Crystal  Case  Theory  Forming Si–Cl bond length [Å]  Mayer bond order (MBO) of the Si–Cl bond being formed
activated complex through which RhCl3 and SiH2Cl2 exchange ligands in the gas phase to form RhHCl2 and SiHCl3  triplet path  ωB97X-D3(BJ)  2.26  0.72